DFT results

| Formula | Case | Method | Remark | Result |
|---|---|---|---|---|
| hydroxylated ZrO₂(-111) in the monoclinic phase, with 4.5 bridging OH/nm² | H2O adsorbed on a full inhibitor layer of ethanol (bound by EtOH + OH* → C2H5O* + H2O; 4.5 per nm²), 1.33 nm² cell, gas at 10 Pa | transition-state theory on optB88-vdW//r²SCAN+rVV10 | r2SCAN+rVV10 missed its lab check on layers' densities and losses | log10 of the equilibrium fractional coverage by the intact molecule, ignoring reactions (250 °C) -1.9 |
| a-SiO₂ with a surface OH coverage of 4.1 per nm² | dicobalt hexacarbonyl tert-butylacetylene adsorbed on a full inhibitor layer of (dimethylamino)trimethylsilane (bound by SiMe3(NMe2) + H* → SiC3H9* + C2H7N; 2.8 per nm²), less one molecule per cell,, 1.45 nm² cell, gas at 10 Pa | transition-state theory on optB88-vdW//r²SCAN+rVV10 | not checked against measurements; one patch of a glass that a learned potential made; the slab has a lower form; with estimated vibrations | log10 of the equilibrium fractional coverage by the intact molecule, ignoring reactions (250 °C) -4.5 |
| bare TiN(100) | tris(cyclopentadienyl)lanthanum adsorbed on a full inhibitor layer of butanethiol (bound by BuSH → C4H9S* + ½ H2; 5.6 per nm²), 1.78 nm² cell, gas at 10 Pa | transition-state theory on rev-vdW-DF2//r²SCAN+rVV10 | not checked against measurements; the reference layer relaxed to a lower form; with estimated vibrations | log10 of the equilibrium fractional coverage by the intact molecule, ignoring reactions (250 °C) -8.6 |
| Ru(0001) surface with a full monolayer of hydrogen adsorbed at fcc sites | tricarbonyl(2,3-dimethylbutadiene)ruthenium adsorbed, 1.01 nm² cell, gas at 10 Pa | transition-state theory on rev-vdW-DF2//r²SCAN+rVV10 | not checked against measurements; another reaction may be faster | log10 of the equilibrium fractional coverage by the intact molecule, ignoring reactions (250 °C) -8.9 |
| W(110)-(2×1)-O (0.5 ML, threefold hollow sites) | tetrakis(dimethylamido)hafnium adsorbed on a full inhibitor layer of (dimethylamino)trimethylsilane (bound by SiMe3(NMe2) → SiC3H9* + C2H6N*; 1.2 per nm²), less one molecule per cell,, 1.70 nm² cell, gas at 10 Pa | transition-state theory on rev-vdW-DF2//r²SCAN+rVV10 | not checked against measurements; with estimated vibrations | log10 of the equilibrium fractional coverage by the intact molecule, ignoring reactions (250 °C) 0.0 |
| disordered RuO₂/Ru(0001) with 3.8 OH nm⁻², a stand-in for ruthenium's native oxide | MoCl5 adsorbed on a full inhibitor layer of acetylacetone (enol) (bound by Hacac + OH* → C5H7O2* + H2O; 2.5 per nm²), less one molecule per cell,, 1.57 nm² cell, gas at 10 Pa | transition-state theory on rev-vdW-DF2//r²SCAN+rVV10 | not checked against measurements; its electronic state is in doubt; one patch of a glass that a learned potential made; with estimated vibrations | log10 of the equilibrium fractional coverage by the intact molecule, ignoring reactions (400 °C) -0.2 |
| hydroxylated monoclinic HfO₂(-111) slab with a terminal OH density of 2.3 nm⁻² and a bridging OH density of 2.3 nm⁻² | MoO2Cl2 adsorbed on a full inhibitor layer of butanethiol (bound by BuSH + OH* → C4H9S* + H2O; 3.8 per nm²), less one molecule per cell,, 1.31 nm² cell, gas at 10 Pa | transition-state theory on optB88-vdW//r²SCAN+rVV10 | not checked against measurements; with estimated vibrations | log10 of the equilibrium fractional coverage by the intact molecule, ignoring reactions (400 °C) -0.5 |
| amorphous Al2O3 with 7.2 OH per nm², carrying the product of O-H* + Ru(acac)2(CO)2 → O-Ru(acac)(CO)2* + Hacac | H2 adsorbed, 2.22 nm² cell, gas at 10 Pa | transition-state theory on optB88-vdW//r²SCAN+rVV10 | not checked against measurements; one patch of a glass that a learned potential made; the slab has a lower form | log10 of the equilibrium fractional coverage by the intact molecule, ignoring reactions (250 °C) -5.4 |
| a-Ta₂O₅ with a surface OH coverage of 4.7 per nm² | MoCl5 adsorbed on a full inhibitor layer of acetic acid (bound by AcOH + OH* → C2H3O2* + H2O; 3.9 per nm²), 1.27 nm² cell, gas at 10 Pa | transition-state theory on HSE06-D3(BJ)//r²SCAN+rVV10 | not checked against measurements; one patch of a glass that a learned potential made; the slab has a lower form; with estimated vibrations | log10 of the equilibrium fractional coverage by the intact molecule, ignoring reactions (400 °C) -2.7 |
| a-InGaZnO₄ with a surface OH coverage of 6.9 per nm² | MoF6 adsorbed, 1.16 nm² cell, gas at 10 Pa | transition-state theory on optB88-vdW//r²SCAN+rVV10 | not checked against measurements; a lower, reacted state exists; includes a rearrangement of the surface; one patch of a glass that a learned potential made; the slab has a lower form | log10 of the equilibrium fractional coverage by the intact molecule, ignoring reactions (250 °C) 0.0 |
| w-CoO(0001) with a bridging OH density of 5.7 × 10¹⁴ cm⁻² (Co native oxide model) | bis(cyclopentadienyl)dimethylhafnium adsorbed, 1.40 nm² cell, gas at 10 Pa | transition-state theory on r²SCAN+rVV10 | not checked against measurements | log10 of the equilibrium fractional coverage by the intact molecule, ignoring reactions (250 °C) -6.3 |
| model native oxide of W: a-WO₃, 4.1 OH nm⁻² | H2O adsorbed on a full inhibitor layer of trimethoxy(propyl)silane (bound by Si(nPr)(OMe)3 + H* → SiC5H13O2* + CH4O; 2.0 per nm²), 1.46 nm² cell, gas at 10 Pa | transition-state theory on r²SCAN+rVV10 | this method missed its lab check on layers' densities and losses; one patch of a glass that a learned potential made | log10 of the equilibrium fractional coverage by the intact molecule, ignoring reactions (250 °C) -7.6 |
| clean Cu(111) surface | hydridodimethylaluminium adsorbed on a full inhibitor layer of butanethiol (bound by BuSH → C4H9S* + ½ H2; 6.1 per nm²), less one molecule per cell,, 1.48 nm² cell, gas at 10 Pa | transition-state theory on optB88-vdW//r²SCAN+rVV10 | not checked against measurements; with estimated vibrations | log10 of the equilibrium fractional coverage by the intact molecule, ignoring reactions (250 °C) 0.0 |
| bare TiSi₂(001) in the C54 phase | H2O adsorbed on a full inhibitor layer of butylphosphonic acid (bound by BuPO3H2 → PC4H10O3* + H*; 3.8 per nm²), 1.57 nm² cell, gas at 10 Pa | transition-state theory on rev-vdW-DF2//r²SCAN+rVV10 | r2SCAN+rVV10 missed its lab check on layers' densities and losses; includes a rearrangement of the surface; the slab has a lower form | log10 of the equilibrium fractional coverage by the intact molecule, ignoring reactions (250 °C) -6.3 |
| amorphous Si3N4 with 4.3 NH2 and 4.3 NH per nm² | (cyclopentadienyl)tris(dimethylamido)hafnium adsorbed, 1.16 nm² cell, gas at 10 Pa | transition-state theory on r²SCAN+rVV10 | not checked against measurements; a lower, reacted state exists; one patch of a glass that a learned potential made; the slab has a lower form | log10 of the equilibrium fractional coverage by the intact molecule, ignoring reactions (250 °C) -5.7 |
| Si(100)-(2×1), with one H on each dimer atom, carrying the product of Mo(C6H6)2 → Mo(C6H6)* + C6H6 | H2 adsorbed, 1.18 nm² cell, gas at 10 Pa | transition-state theory on optB88-vdW//r²SCAN+rVV10 | not checked against measurements; a bond of the adsorbed molecule is much longer than in the gas; the precursor's own reaction is doubtful | log10 of the equilibrium fractional coverage by the intact molecule, ignoring reactions (250 °C) -4.8 |